First-principles data

LaLi (space group Pm-3m, no. 221) | r2SCAN+rVV10 | density of states within about 0.2 eV of the Fermi level: 1.505 states/eV per atom | mean Fermi velocity: 3.552 10⁵ m/s
cubic Ba2BiTaO6 (space group Fm-3m, no. 225), uniaxially strained by +0.75% along [001] | PET-MAD-S 1.6+D3(BJ) (machine-learned potential) | energy relative to the unstrained cell: 0.694 meV/atom | uniaxial stress, positive in tension: 1.861 GPa
MgGeN2 (space group R3m, no. 160) | MACE-MPA-0+D3(BJ) (machine-learned potential) | shear modulus (Hill average): 65.07 GPa | Young's modulus (Hill average): 167.4 GPa | elastic constant C11: 248.8 GPa | elastic constant C12: 79.23 GPa | elastic constant C13: 55.21 GPa | elastic constant C33: 299.2 GPa
Fe2PtNi (space group Cmmm) | PBEsol | volume: 12 Å³/atom
spinel MgCr2S4 | LDA | volume: 18 Å³/atom
ThIrIn (space group P-62m, no. 189) | LDA (remark: doubtful: it includes the strain energy of another functional's geometry) | energy of formation: -0.8 eV/atom
ordered Ga0.5Al0.5Sb (space group R3m, no. 160) | GW (G0W0@PBE) | theoretical band gap: 0.6 eV
NiMoAl10 (space group P312), -1.5% biaxial strain in the (0001) plane | LDA | density of states within about 0.4 eV of the Fermi level: 0.494 states/eV per atom